DFT results

cubic RbPbRhF6 (F-43m), pressurized to 4 GPa | HSE06 | lattice constant a: 7.980 Å | density: 6.659 g/cm³ | mean distance to the nearest neighbour: 2.147 Å | shortest distance from Rh to its first shell of neighbours: 1.954 Å | longest distance from Rh to its first shell of neighbours: 1.954 Å | change in volume: -7.442 %
orthorhombic La2NiLiGe4 (Amm2) | r²SCAN | lattice constant a: 4.222 Å | lattice constant b: 4.341 Å | lattice constant c: 17.40 Å | density: 6.603 g/cm³ | mean distance to the nearest neighbour: 2.607 Å
rhombohedral KReBr6 (R-3) | r²SCAN | lattice constant a: 6.984 Å | lattice constant c: 18.96 Å | density: 4.382 g/cm³ | mean distance to the nearest neighbour: 2.593 Å | shortest distance from Br to its first shell of neighbours: 2.484 Å | longest distance from Br to its first shell of neighbours: 2.484 Å
trigonal Mg2Hg6S5Se3 (P3m1) | r²SCAN | lattice constant a: 4.225 Å | lattice constant c: 27.45 Å | density: 6.454 g/cm³ | mean distance to the nearest neighbour: 2.551 Å
orthorhombic Co4Pt3Ni (Immm) | r²SCAN | lattice constant a: 3.647 Å | lattice constant b: 3.791 Å | lattice constant c: 14.69 Å | density: 14.39 g/cm³ | mean distance to the nearest neighbour: 2.533 Å
tetragonal SrZrSb (I4/mmm) | r²SCAN | lattice constant a: 4.490 Å | lattice constant c: 17.73 Å | density: 5.588 g/cm³ | mean distance to the nearest neighbour: 3.160 Å | shortest distance from Sb to its first shell of neighbours: 3.084 Å | longest distance from Sb to its first shell of neighbours: 3.690 Å
monoclinic AgSe2O5 (C2/c), biaxial ε∥ = -1.5%, (001) plane | r²SCAN+D3(BJ) | lattice constant a: 12.13 Å | lattice constant b: 5.494 Å | lattice constant c: 7.517 Å | density: 4.883 g/cm³ | mean distance to the nearest neighbour: 1.752 Å | shortest distance from Se to its first shell of neighbours: 1.675 Å
BaSrCa4P4 (C2/m) | HSE06 | lattice constant a: 17.40 Å | lattice constant b: 4.738 Å | lattice constant c: 8.199 Å | density: 2.837 g/cm³ | mean distance to the nearest neighbour: 2.942 Å | β of the conventional cell: 118.1 °